rhombohedral Ge4Te2IBr3 [R3m] was studied in DFT-HSE06, where its calculated least direct gap equals 1.54 eV. rhombohedral KScO2 [R-3m] was studied in DFT-HSE06, where its calculated least direct gap equals 5.90 eV, its density equals 3.52 g/cm³ and its energy above competing phases equals -94 meV/atom. Experimentally, it has a density of 3.46 g/cm³ (α-NaFeO2 type, powder).